Calculations on trigonal Sb$_{3}$Ga$_{3}$N$_{5}$As in P3m1, trigonal (at p = 2 GPa) with r2SCAN+D3(BJ) yield a DOS within ~0.4 eV of E$_{F}$ of 0.211 states/eV per atom.
With rVV10, we obtain for monoclinic C$_{2}$N$_{2}$O$_{6}$S$_{2}$ in C2/c, monoclinic (at p = 6 GPa) a conduction-band effective mass of 2.37 m_e.
With BEEF-vdW, we obtain for trigonal InGa$_{3}$P$_{3}$Sb in P3m1, trigonal a ΔH$_{f}$ of -0.24 eV/atom.
Calculations on trigonal ThCu$_{2}$As$_{2}$ in P$\bar{3}$m1, trigonal with MACE-MPA-0 (machine-learned potential) (remark: without LO-TO splitting) yield a maximum zone-center phonon frequency (no LO-TO splitting) of 181 cm-1.
Calculations on rhombohedral NbNi$_{4}$ in R$\bar{3}$m, rhombohedral with r²SCAN yield a ΔH$_{f}$ of 0.17 eV/atom.
With GGA-PBEsol, we obtain for PbFCl-type gadolinium oxide chloride (ε_[001] = -1.5%, uniaxial) a mean atomic volume of 16.8 Å^3/atom.
With rev-vdW-DF2+U, we obtain for monoclinic Cu$_{2}$MnSiS$_{3}$Se in Cm, monoclinic a largest local spin magnetic moment μ$_{spin}$ of 4.548 μ_B.
Calculations on cubic CrAu$_{3}$ in Pm$\bar{3}$m, cubic (120-degree spiral spin configuration) with GGA-PBEsol yield a magnetization M of 0.00 μ_B/atom.
Calculations on cubic CrCo$_{3}$ in Pm$\bar{3}$m, cubic with LDA yield a DOS within ~0.2 eV of E$_{F}$ of 1.398 states/eV per atom and an average v$_{F}$ of 2.130 10⁵ m/s.
With TASK, we obtain for triclinic C$_{20}$H$_{10}$N$_{2}$ in P$\bar{1}$, triclinic (at p = 4.5 GPa) a conduction-band effective mass of 2.07 m_e.
With rev-vdW-DF2, we obtain for tetragonal RbLiSe in P4/nmm, tetragonal (ε_[100] = -1.2%, uniaxial) (remark: without LO-TO splitting) a maximum zone-center phonon frequency (no LO-TO splitting) of 371 cm-1.
Calculations on Ti2Nb2FeAl7 in Imm2 with r²SCAN yield a ΔH$_{f}$ of -0.35 eV/atom.